First-principles data

bilayer of WSSe (S-W-Se from the bottom) sliding from AbA BaB to AbA CbC stacking, anion positions in capital letters, lowest atomic plane first
functional: LDA
remark: not checked against measurements
lattice constant (fixed at the lone layer's): 3.191 Å
change in the electrostatic potential step (vacuum above minus below): -14.4 mV
switchable 2D polarization (half the magnitude of the change in the vertical dipole per area): 0.064 pC/m
sliding barrier (out of AbA BaB stacking): 35.05 meV per unit cell
sliding barrier per area (out of AbA BaB stacking): 3.975 meV/Å²
sliding barrier (out of AbA CbC stacking): 2.19 meV per unit cell

5-layer stack of WS2 in AbA BcB AbA BcB CaC stacking, anion positions in capital letters, lowest atomic plane first
functional: rev-vdW-DF2
remark: not checked against measurements
lattice constant (fixed at the lone layer's): 3.170 Å
interlayer binding energy (per interface): 22.54 meV/Å²
electrostatic potential step (vacuum above minus below): -122.1 mV
out-of-plane 2D polarization (positive upward): -1.081 pC/m

5-layer stack of BN in Ab Bc Ca Ac Cb stacking, anion positions in capital letters, lowest atomic plane first
functional: rev-vdW-DF2
remark: not checked against measurements
lattice constant (fixed at the lone layer's): 2.509 Å
interlayer binding energy (per interface): 21.26 meV/Å²
electrostatic potential step (vacuum above minus below): 417.8 mV
out-of-plane 2D polarization (positive upward): 3.699 pC/m

an antiparallel bilayer of SnS2 sliding from AbC AcB to AbC BaC stacking, under a vertical pressure of 1 GPa, sites lettered from the bottom, anions in capitals
functional: optB86b-vdW
remark: not checked against measurements
lattice constant (fixed at the lone layer's): 3.669 Å
change in the electrostatic potential step (vacuum above minus below): -55.3 mV
switchable 2D polarization (half the magnitude of the change in the vertical dipole per area): 0.245 pC/m
2D elastic constant C11 of one layer: 73.3 N/m
2D elastic constant C12 of one layer: 17.4 N/m

stack of α-In2Se3-type Ga2Se3 (fourfold side up), α-In2Se3-type Ga2Se3 (fourfold side up) and α-In2Se3-type Ga2Se3 (fourfold side down) (bottom to top) in AcBbA BaCcB CaAbC stacking, anion positions in capital letters, lowest atomic plane first
functional: rev-vdW-DF2
remark: not checked against measurements
lattice constant (fixed at the lone layer's): 3.808 Å

5-layer stack of WSe2 in AbA BcB CaC BcB AbA stacking, anion positions in capital letters, lowest atomic plane first
functional: LDA
remark: not checked against measurements
lattice constant (fixed at the lone layer's): 3.252 Å
electrostatic potential step (vacuum above minus below): 0.0 mV
out-of-plane 2D polarization (positive upward): 0.000 pC/m

bilayer of MoSSe (S-Mo-Se from the bottom) on MoSSe (Se-Mo-S from the bottom) sliding from AbA BcB to AbA CaC stacking, anion positions in capital letters, lowest atomic plane first
functional: optB86b-vdW
remark: not checked against measurements
lattice constant (fixed at the lone layer's): 3.225 Å
change in the electrostatic potential step (vacuum above minus below): 143.7 mV
switchable 2D polarization (half the magnitude of the change in the vertical dipole per area): 0.636 pC/m
2D elastic constant C11 of one layer: 127.1 N/m
2D elastic constant C12 of one layer: 28.4 N/m

bilayer of WSSe (Se-W-S from the bottom) on MoSSe (Se-Mo-S from the bottom) sliding from AbA BaB to AbA CbC stacking, bottom-up stacking notation, uppercase anions, strained into a commensurate 1×1 cell
functional: optB86b-vdW
remark: not checked against measurements
lattice constant: 3.229 Å
change in the electrostatic potential step (vacuum above minus below): 16.1 mV
switchable 2D polarization (half the magnitude of the change in the vertical dipole per area): 0.071 pC/m

R-stacked bilayer MoS2 sliding from the AbA BcB to the AbA CaC configuration, out-of-plane pressure of 8 GPa, stacking labeled bottom to top, anions in uppercase
functional: rev-vdW-DF2
remark: not checked against measurements
lattice constant (fixed at the lone layer's): 3.163 Å
change in the electrostatic potential step (vacuum above minus below): 288.6 mV
switchable 2D polarization (half the magnitude of the change in the vertical dipole per area): 1.277 pC/m
2D elastic constant C11 of one layer: 137.9 N/m
2D elastic constant C12 of one layer: 32.2 N/m

R-stacked bilayer MoSe2 sliding from the AbA BcB to the AbA CaC configuration, -2% equibiaxial strain, bottom-up stacking notation, uppercase anions
functional: optB86b-vdW
remark: not checked against measurements
lattice constant (fixed at the lone layer's with this strain): 3.225 Å
change in the electrostatic potential step (vacuum above minus below): 88.6 mV
switchable 2D polarization (half the magnitude of the change in the vertical dipole per area): 0.392 pC/m
2D elastic constant C11 of one layer: 135.6 N/m
2D elastic constant C12 of one layer: 28.2 N/m

a bilayer of GaSe-type In2SSe (S-In-In-Se from the bottom) on InSe sliding from AbbA BccB to AbbA CaaC stacking, sites lettered from the bottom, anions in capitals, strained to a common lattice
functional: optB86b-vdW
remark: not checked against measurements
lattice constant: 3.982 Å
change in the electrostatic potential step (vacuum above minus below): -22.1 mV
switchable 2D polarization (half the magnitude of the change in the vertical dipole per area): 0.098 pC/m

α-In2Se3/α-In2Se3 bilayer (top layer fourfold side down, bottom layer fourfold side up) undergoing interlayer translation from AcBbA BcCaB to AcBbA CaAbC, out-of-plane pressure of 0.5 GPa, stacking labeled bottom to top, anions in uppercase
functional: optB86b-vdW
remark: not checked against measurements; a layer's own planes slip at some shifts, so it may keep its form only by symmetry
lattice constant (fixed at the lone layer's): 4.047 Å
change in the electrostatic potential step (vacuum above minus below): 25.3 mV
switchable 2D polarization (half the magnitude of the change in the vertical dipole per area): 0.112 pC/m

3-layer stack of MoSi2N4 in AbBcBbA CaAbAaC AbBcBbA stacking, anion positions in capital letters, lowest atomic plane first
functional: rev-vdW-DF2
remark: not checked against measurements
lattice constant (fixed at the lone layer's): 2.903 Å
interlayer binding energy (per interface): 22.91 meV/Å²
electrostatic potential step (vacuum above minus below): 0.0 mV
out-of-plane 2D polarization (positive upward): 0.000 pC/m

a stack of α-In2Se3-type In2S3 (fourfold side up), α-In2Se3-type In2S3 (fourfold side up) and α-In2Se3-type In2S3 (fourfold side down) (bottom to top) in AcBbA BaCcB CaAbC stacking, sites lettered from the bottom, anions in capitals
functional: rev-vdW-DF2
remark: not checked against measurements
lattice constant (fixed at the lone layer's): 3.891 Å

4-layer stack of InSe in AbbA BccB CbbC AccA stacking, anion positions in capital letters, lowest atomic plane first
functional: rev-vdW-DF2
remark: not checked against measurements
lattice constant (fixed at the lone layer's): 4.035 Å
interlayer binding energy (per interface): 15.75 meV/Å²
electrostatic potential step (vacuum above minus below): 0.0 mV
out-of-plane 2D polarization (positive upward): 0.000 pC/m

antiparallel bilayer of H-MoTe2 sliding from AbA BaB to AbA CbC stacking, anion positions in capital letters, lowest atomic plane first
functional: LDA
remark: not checked against measurements
lattice constant (fixed at the lone layer's): 3.465 Å
sliding barrier (out of AbA BaB stacking): 63.35 meV per unit cell
sliding barrier per area (out of AbA BaB stacking): 6.094 meV/Å²
sliding barrier (out of AbA CbC stacking): 1.66 meV per unit cell
peak interlayer shear stress (out of AbA BaB stacking): 1105 MPa

stack of two antiparallel PtS2 monolayers slipping from the AbC AcB to the AbC BaC stacking sequence, anion positions in capital letters, lowest atomic plane first
functional: r²SCAN+rVV10
lattice constant (fixed at the lone layer's): 3.527 Å

parallel SnS2 (top)/ZrS2 (bottom) bilayer along the AbC AbC → AbC BcA sliding path, bottom-up stacking notation, uppercase anions, strained into a commensurate 1×1 cell
functional: rev-vdW-DF2
remark: not checked against measurements
lattice constant: 3.667 Å
change in the electrostatic potential step (vacuum above minus below): -32.6 mV
switchable 2D polarization (half the magnitude of the change in the vertical dipole per area): 0.144 pC/m

three-layer WS2/MoS2/WS2 van der Waals heterostructure in the AbA CaC AcA configuration (listed from the bottom up), bottom-up stacking notation, uppercase anions, strained into a commensurate 1×1 cell
functional: r²SCAN+rVV10
remark: not checked against measurements
lattice constant: 3.173 Å
biaxial strain of the WS2 layer: -0.02 %
biaxial strain of the MoS2 layer: 0.05 %
interlayer binding energy (per interface): 22.16 meV/Å²
electrostatic potential step (vacuum above minus below): 54.0 mV
out-of-plane 2D polarization (positive upward): 0.478 pC/m

stack of two antiparallel HfS2 monolayers slipping from the AbC AcB to the AbC BaC stacking sequence, +2% equibiaxial strain, bottom-up stacking notation, uppercase anions
functional: r²SCAN+rVV10
remark: not checked against measurements
lattice constant (fixed at the lone layer's with this strain): 3.700 Å
change in the electrostatic potential step (vacuum above minus below): -31.0 mV
switchable 2D polarization (half the magnitude of the change in the vertical dipole per area): 0.137 pC/m
interlayer binding energy: 15.57 meV/Å²
sliding barrier: 12.45 meV per unit cell
sliding barrier per area: 1.050 meV/Å²

a stack of MoSe2, WSe2 and MoSe2 (bottom to top) in AbA BaB AbA stacking, sites lettered from the bottom, anions in capitals, strained to a common lattice
functional: rev-vdW-DF2
remark: not checked against measurements
lattice constant: 3.296 Å
interlayer binding energy (per interface): 22.95 meV/Å²
electrostatic potential step (vacuum above minus below): 0.0 mV
out-of-plane 2D polarization (positive upward): 0.000 pC/m

one-layer-thick CuInP2S6 sheet with a CuInP2S6-type crystal structure, +2% in-plane biaxial strain, relaxation started from the polar phase, upward polarization
functional: GGA-PBEsol
remark: not checked against measurements
lattice constant: 6.169 Å
thickness between its outer atomic planes: 3.33 Å
out-of-plane 2D polarization (positive upward): 3.850 pC/m
electrostatic potential step (vacuum above minus below): 0.434 V
mean in-plane 2D stress (positive if tensile): 1.59 N/m

a 4-layer stack of GaS in AbbA BccB AbbA BccB stacking, sites lettered from the bottom, anions in capitals
functional: optB86b-vdW
remark: not checked against measurements
lattice constant (fixed at the lone layer's): 3.592 Å
interlayer binding energy (per interface): 19.26 meV/Å²
electrostatic potential step (vacuum above minus below): -15.8 mV
out-of-plane 2D polarization (positive upward): -0.140 pC/m

stack of two antiparallel HfSe2 monolayers slipping from the AbC AcB to the AbC BaC stacking sequence, out-of-plane pressure of 4 GPa, stacking labeled bottom to top, anions in uppercase
functional: r²SCAN+rVV10
remark: not checked against measurements
lattice constant (fixed at the lone layer's): 3.748 Å
change in the electrostatic potential step (vacuum above minus below): -166.9 mV
switchable 2D polarization (half the magnitude of the change in the vertical dipole per area): 0.739 pC/m
sliding barrier: 36.99 meV per unit cell
sliding barrier per area: 3.040 meV/Å²
peak interlayer shear stress: 701 MPa